* Ga2BiLaO6 (#36): DFT (r2SCAN) incompressibility 112 GPa
* Ga5Ni8Mn3 (#221): DFT (r2SCAN) formation energy from the elements -0.4 eV per atom
* LaB2C2 (#127), (001) facet: r2SCAN+rVV10 specific surface energy 1.7 J/m2
* BeHg26S27 (#216): HSEsol formation energy from the elements -0.3 eV per atom
* Y2Ca6O9 (#162): hybrid DFT (HSE06) computed minimum direct band gap 5.74 eV
* Al11Zn10Cu2Pd24Ta (#164): DFT (r2SCAN) volume 14 A^3/atom
* O3-NaCoO2 (R-3m): hybrid DFT (HSE06) computed E_gap 4.1 eV
* MoAs2 (#12): DFT (r2SCAN) formation energy from the elements -0.3 eV per atom